With RPBE, we obtain for fcc Cu Σ5(210)[001] STGB (Se on a host site at the boundary) (uniaxial tensile strain along the GB normal at 0 K with fixed transverse dimensions, one selenium atom per 0.14 nm² of GB, bicrystal of 30 sites, 3.6 Å wide at its narrowest, 12 Å between GBs) (remark: not checked against measurements; a rearranged structure's, as it gave way in part first, so it may depend much on the loading steps; less sure, as a step didn't converge; usually a few % past an instability) an ideal tensile strength (the highest normal stress) of 6.2 GPa. Calculations on an ordered substitutional alloy with P occupying 1/16 of the W sites in tungsten (Im-3m) (charge-neutral W15P cell with Pm-3m symmetry, uniaxial tensile loading along [100], all other stress components relaxed to zero) with GGA-PBEsol (remark: not checked against measurements; earlier instabilities weren't tested) yield an ideal tensile strength (first peak of the true stress) of 24.0 GPa, an engineering tensile strain at the peak stress of 12.5 % and a change in the ideal tensile strength from the pure host's of -19.4 %. Calculations on an ordered substitutional alloy with Te occupying 1/16 of the Ru sites in ruthenium (P63/mmc) (P-6m2 Ru15Te cell, zero net charge, [0001] tensile loading, transverse and shear stresses relaxed) with r²SCAN (remark: not checked against measurements; run without spin, though a magnetic state lies lower at the highest stress; earlier instabilities weren't tested; the pure host has one before its peak) yield an ideal tensile strength (first peak of the true stress) of 33.4 GPa, an engineering tensile strain at the peak stress of 11.2 % and a change in the ideal tensile strength from the pure host's of -26.5 %. With GGA-PBEsol, we obtain for titanium disilicide (P6222) (C40-type, [2-1-10] tensile loading, transverse and shear stresses relaxed) (remark: the same calculation in r2SCAN missed its lab check) an ideal tensile strength (first peak of the true stress) of 26.7 GPa.